formula & space group & system & method & result \\
\hline
B2 TiRu & Pm$\bar{3}$m & +1.5% uniaxial strain along [111] & AM05 & electronic DOS in a window of about ±0.2 eV centered on the Fermi energy 0.248 states/eV per atom; Fermi-surface average of v$_{F}$ 7.328 10⁵ m/s; strain energy E$_{s}$ 2.330 meV/atom; axial stress under uniaxial loading (tensile positive) 3.530 GPa \\
Ti3Mo2C2N3 & R3m & at 8 GPa & rSCAN & electronic DOS in a window of about ±0.2 eV centered on the Fermi energy 0.412 states/eV per atom \\
Fe$_{2}$Pt$_{3}$Pd$_{2}$ & C2/m & - & optPBE-vdW & electronic DOS in a window of about ±0.2 eV centered on the Fermi energy 1.023 states/eV per atom; spin polarization near E$_{F}$ -28.53 %; largest on-site spin moment 2.950 Bohr magnetons \\
CoPt$_{2}$Ni$_{5}$ & I4/mmm & +0.75% uniaxial strain along [001] & GGA-PBEsol & electronic DOS in a window of about ±0.2 eV centered on the Fermi energy 1.385 states/eV per atom; spin polarization near E$_{F}$ -68.06 %; largest on-site spin moment 1.858 Bohr magnetons; strain energy E$_{s}$ 0.302 meV/atom; axial stress under uniaxial loading (tensile positive) 1.018 GPa \\
La$_{3}$Ru$_{2}$NiSn$_{3}$ & P$\bar{6}$2m & - & LDA & electronic DOS in a window of about ±0.2 eV centered on the Fermi energy 0.630 states/eV per atom \\
CdZn & Pm-3m & - & HSE06 & electronic DOS in a window of about ±0.2 eV centered on the Fermi energy 0.313 states/eV per atom \\
SrMnCdP & P4/nmm & on the lattice of SrMnZnP & HSE06 & electronic DOS in a window of about ±0.2 eV centered on the Fermi energy 0.337 states/eV per atom; spin polarization near E$_{F}$ -40.47 %; largest on-site spin moment 4.309 Bohr magnetons \\
LaNiCuSi$_{2}$ & P4/nmm & - & LDA & electronic DOS in a window of about ±0.2 eV centered on the Fermi energy 0.397 states/eV per atom \\
OsCoSn$_{4}$ & I422 & - & optB86b-vdW & electronic DOS in a window of about ±0.2 eV centered on the Fermi energy 0.574 states/eV per atom \\
Ti$_{2}$Ta$_{2}$AgCu$_{5}$ & P4mm & - & GGA-PBEsol & electronic DOS in a window of about ±0.2 eV centered on the Fermi energy 0.714 states/eV per atom; spin polarization near E$_{F}$ -1.88 %; largest on-site spin moment 0.187 Bohr magnetons \\
SrIr$_{2}$O$_{6}$ & P$\bar{3}$1m & +2.25% uniaxial strain along [0001], other dimensions held & HSE06 & electronic DOS in a window of about ±0.2 eV centered on the Fermi energy 0.105 states/eV per atom; spin polarization near E$_{F}$ -100 %; largest on-site spin moment 1.100 Bohr magnetons \\
Ti2Nb3Ru5 & P4/mmm & at 10 GPa & AM05 & electronic DOS in a window of about ±0.2 eV centered on the Fermi energy 0.898 states/eV per atom \\
Sn$_{2}$C & Fm$\bar{3}$m & - & LDA (VWN) & electronic DOS in a window of about ±0.2 eV centered on the Fermi energy 0.269 states/eV per atom; Fermi-surface average of v$_{F}$ 7.541 10⁵ m/s \\
Nb8Ru & I4/mmm & +1% uniaxial strain along [100] & r²SCAN & electronic DOS in a window of about ±0.2 eV centered on the Fermi energy 0.975 states/eV per atom; strain energy E$_{s}$ 0.830 meV/atom; axial stress under uniaxial loading (tensile positive) 1.736 GPa \\
hexagonal Dy$_{2}$O$_{3}$ & - & - & GGA-PBEsol & electronic DOS in a window of about ±0.2 eV centered on the Fermi energy 2.358 states/eV per atom; spin polarization near E$_{F}$ -100 %; largest on-site spin moment 4.827 Bohr magnetons \\
CsCl-type RhGa & - & - & GGA-PBEsol & electronic DOS in a window of about ±0.2 eV centered on the Fermi energy 0.428 states/eV per atom; Fermi-surface average of v$_{F}$ 4.662 10⁵ m/s; G$_{Hill}$ 62.38 GPa; Hill-averaged Young's modulus 170.4 GPa; elastic stiffness constant C$_{11}$ 272.4 GPa; elastic stiffness constant C$_{12}$ 181.5 GPa \\